Computed values

SiH3(NMe2) adsorbed on hydroxylated wurtzite ZnO(10-10), with 3.0 terminal OH, 3.0 bridging OH and 3.0 H2O per nm², coverage 0.75 per nm², reacted: SiC2H10N (with H from the surface, on O) by r2SCAN+rVV10 (remark: not checked against measurements; other products may be lower) → reactive adsorption energy from the gas (negative if exothermic) -0.82 eV